DFT results

low-cristobalite SiO2(101) (single-silanol coverage: 4.9 nm⁻²), band of the bend of OH bonded to In and Si (one mode per cell) at the reacting site after the step In-O-H* + HfCl4 → In-O-HfCl3* + HCl (earlier: InMe3 binds at O-H and loses Me as CH4, then H2O replaces the grafted group's Me with OH, releasing CH4 (twice)), 1.6 nm² cell / r2SCAN+rVV10 (remark: such values missed their lab check in r2SCAN+rVV10; the product may have lower forms) / band position (harmonic approximation) 1107 1/cm
hydroxylated m-HfO2(001) (7.6 μ-OH per nm²), band of the antisymmetric Hf-O stretch of O bonded to three Hf (mixed with the skeletal bend at Hf bonded to six O; skeletal bend at Hf bonded to seven O; the higher in wavenumber of 2 such; one mode per cell) at the reacting site before the step O-H* + O-HfCl3* → (O)2HfCl2* + HCl (earlier: HfCl4 binds at O-H and loses Cl as HCl; one surface proton had also moved), 1.1 nm² cell / GGA-PBEsol (remark: such values missed their lab check in r2SCAN+rVV10) / band position (harmonic approximation) 626 1/cm
NH2/NH-terminated amorphous Si3N4 (4.3 NH2/nm², 4.3 NH/nm²), band of the Si-N stretch of NH2 bonded to Si (3 modes per cell) at the reacting site before the step N-H* + Hf(NMe2)4 → N-Hf(NMe2)3* + HNMe2, 1.2 nm² cell / r2SCAN+rVV10 (remark: such values missed their lab check in r2SCAN+rVV10; one small patch, and a learned potential made the glass) / intensity-weighted average harmonic wavenumber 828 1/cm / harmonic freq. (deuterated, H → D) 779 1/cm
H/Si(100)-(2×1) at 1 ML coverage (one H on each dimerized Si), band of the Si-H stretch of SiH bonded to three Si (the highest in wavenumber of 3 such; one mode per cell) at the reacting site after the step Si-H* + Ir(acac)3 → Si-Ir(acac)2* + Hacac, 1.2 nm² cell / rev-vdW-DF2 (remark: the product may have lower forms) / band position (harmonic approximation) 2190 1/cm